Calculated properties

Formula  Symmetry  Case  Method  Remark  Isotropic hyperfine parameter a for zirconium-91 [MHz]
baddeleyite (zirconium dioxide)  -  Ni incorporated on the Zr sublattice (NiZr), charge -1, spin 1/2, about C1 symmetry, nucleus: Zr with 7 O at 2.05 to 2.30 Å, 3.8 Å from the atom with the most spin  DD-PBE0 on HSE06 geometries  hardly checked against measurements for such a metal; the isotropic part is numerically unsure by about 3 MHz; the isotropic part lacks core polarization  4.50
HfZrO4  Pc  F on O's site next to N on O's site, polar orthorhombic phase, Hf and Zr in alternate (001) planes, charge +1, spin 1/2, on the O site with 1 Hf and 2 Zr at a mean 2.11 Å and the O site with 2 Hf and 1 Zr at a mean 2.11 Å, about C1 symmetry, nucleus: Zr with 6 O at 2.03 to 2.30 Å and 1 N at 2.22 Å, 2.22 Å from the atom with the most spin  DD-PBE0 on HSE06 geometries  this charge is never the stable one; the isotropic part is numerically unsure by about 3 MHz; the isotropic part lacks core polarization  9.63